Simulation summary

formula & case & functional & remark & core-level Si 2p3/2 binding-energy shift (relative to Si bonded to H, 2 O and C in gaseous SiHMe(OEt)2) [eV] \\
\hline
amorphous SiO$_2$ with 4.1 OH groups/nm² & Si atom (in C3H9OSi; bonded to H, O and C, and to O of the surface) of the adsorbed product of the step O-H* + SiHMe(OEt)2 → O-SiHMe(OEt)* + EtOH, 0.69 nm⁻² coverage & HSE06 ΔSCF on r2SCAN+rVV10 geometries & not checked against measurements; one small patch, and a learned potential made the glass; the surface is metastable, as it has a lower form; the product may have lower forms & 0.54 \\